Computed values

When Cu2SnF8 in C2/m is calculated with r2SCAN+U, the nearest neighbours (Cu–F) is 1.85 Å and the nearest neighbours (Sn–F) is 1.97 Å. We ran r2SCAN+rVV10 on monoclinic ZrTeS4 in P2/m and found that its nearest neighbours (Zr–S) is 2.58 Å and its nearest neighbours (Te–S) is 2.64 Å. We ran DFT (r2SCAN) on W2CoP3 in C2/m and found that its nearest neighbours (Co–P) is 2.23 Å and its nearest neighbours (W–P) is 2.41 Å. When monoclinic Zn-Ga compound Zn3Ga7 in C2/m is calculated with DFT (r2SCAN), the nearest neighbours (Zn–Zn) is 2.52 Å, the nearest neighbours (Ga–Ga) is 2.60 Å and the nearest neighbours (Zn–Ga) is 2.61 Å. We ran DFT (r2SCAN) on monoclinic Pb4VO5(BO3) in P21/c and found that its nearest neighbours (B–O) is 1.37 Å, its nearest neighbours (V–O) is 1.70 Å and its nearest neighbours (Pb–O) is 2.25 Å. When cubic Cu-Pt-Al compound Cu2PtAl in F-43m is calculated with DFT (r2SCAN), the nearest neighbours (Cu–Al) is 2.57 Å, the nearest neighbours (Cu–Cu) is 2.57 Å and the nearest neighbours (Cu–Pt) is 2.57 Å. We ran r2SCAN+rVV10 on trigonal strontium ytterbium sulfide Sr2YbS3 in P-3m1 and found that its nearest neighbours (Yb–S) is 2.84 Å and its nearest neighbours (Sr–S) is 2.97 Å. When monoclinic C4H2CuN2O2 in C2/c is calculated with r2SCAN+rVV10, the nearest neighbours (C–H) is 1.08 Å, the nearest neighbours (C–O) is 1.23 Å, the nearest neighbours (N–N) is 1.33 Å, the nearest neighbours (C–N) is 1.35 Å and the nearest neighbours (Cu–N) is 1.92 Å.